Computed values

formula	symmetry	system	functional	result
Pt6TiZn	P4/mmm, No. 123	-	r2SCAN	ρ_calc 17.91 g/cm^3; average nearest-neighbor distance 2.748 Å; a-axis length 3.915 Å; c 7.763 Å; average distance from the Zn site to its 12 nearest neighbors 2.771 Å
InGaAl2O6	R-3	+1% uniaxial strain along [0001], other dimensions held	PBEsol	energy relative to the unstrained structure 0.896 meV per atom; uniaxial normal stress (compression negative) 2.697 GPa